First-principles data

## TiSnSSe3 [P3m1], neutral Se-on-S antisite, 24-atom cell
PBE+D3(BJ) results
mean outward displacement of first-shell atoms from the defect site: 0.037 angstrom
largest displacement of a host atom: 0.058 angstrom

## TaNbS2Te2 [P-6m2], neutral Te vacancy, 24-atom cell
PBE+D3(BJ) results
mean outward displacement of first-shell atoms from the defect site: -0.247 angstrom
largest displacement of a host atom: 0.279 angstrom